DFT (r2SCAN) predicts that the (21-34) surface of Ca2SeS (R-3m) (outermost layer Ca2SeS, subsurface Ca2SeS) has a shift of the outer Ca atoms toward the vacuum, relative to the slab midplane of -0.16 Å, a shift of the outer Se atoms toward the vacuum, relative to the slab midplane of 0.12 Å and a shift of the outer S atoms toward the vacuum, relative to the slab midplane of -0.06 Å.

r2SCAN+U predicts that the (1 0 -1) surface of Co2P3O10 (P-1) (outermost layer O, subsurface O, P, O and Co) has a shift of the outer O atoms toward the vacuum, relative to the slab midplane of -0.04 Å.

r2SCAN+rVV10 predicts that the (1 3 1) surface of YSr5Se6 (C2/m) (outermost layer Se, subsurface Sr5YSe4) has a shift of the outer Se atoms toward the vacuum, relative to the slab midplane of -0.01 Å.

DFT (r2SCAN) predicts that the (010) surface of BaLaAlO4 (P212121) (ending in half a plane of La2O2 over BaO, pattern: 1 of 2 that end so) has a shift of the outer La atoms toward the vacuum, relative to the slab midplane of -0.18 Å and a shift of the outer O atoms toward the vacuum, relative to the slab midplane of -0.02 Å.